{"formula": "CuCd3Os4O13F", "sg": "Cm, monoclinic", "xc": "r2SCAN+U", "density ρ [g/cm^3]": 8.84, "ΔE vs. competing phases [meV atom⁻¹]": 38, "total DOS at the Fermi energy [per eV per atom]": 0.22}
{"formula": "ScRu2Ge2", "sg": "I4/mmm, tetragonal", "xc": "r²SCAN", "density ρ [g/cm^3]": 7.74, "ΔE vs. competing phases [meV atom⁻¹]": 75, "energy of cohesion [eV per atom]": 5.42, "total DOS at the Fermi energy [per eV per atom]": 0.51}
{"formula": "BaLaTaVO6", "sg": "P1, triclinic", "xc": "r²SCAN", "density ρ [g/cm^3]": 7.61, "ΔE vs. competing phases [meV atom⁻¹]": 27, "energy of cohesion [eV per atom]": 6.80}
{"formula": "Hf6O12(O2)", "sg": "P-1", "xc": "r2SCAN+rVV10", "density ρ [g/cm^3]": 8.96, "ΔE vs. competing phases [meV atom⁻¹]": 82, "energy of cohesion [eV per atom]": 7.40}
{"formula": "Zn3Ge3N4", "sg": "P1, triclinic", "xc": "r²SCAN", "density ρ [g/cm^3]": 5.99, "ΔE vs. competing phases [meV atom⁻¹]": 77, "energy of cohesion [eV per atom]": 3.71, "total DOS at the Fermi energy [per eV per atom]": 0.06}
{"formula": "Mg22Si25", "sg": "P-3, trigonal", "case": "non-spin-polarized", "xc": "r²SCAN", "density ρ [g/cm^3]": 2.16, "energy of cohesion [eV per atom]": 3.28, "total DOS at the Fermi energy [per eV per atom]": 0.062}
{"formula": "Ni2FeF7", "sg": "P-1, triclinic", "xc": "r2SCAN+U", "density ρ [g/cm^3]": 4.40, "ΔE vs. competing phases [meV atom⁻¹]": 14}
{"formula": "ScRh3", "sg": "Pm-3m, cubic", "xc": "r²SCAN", "density ρ [g/cm^3]": 9.93, "ΔE vs. competing phases [meV atom⁻¹]": -45, "energy of cohesion [eV per atom]": 5.73, "total DOS at the Fermi energy [per eV per atom]": 0.87}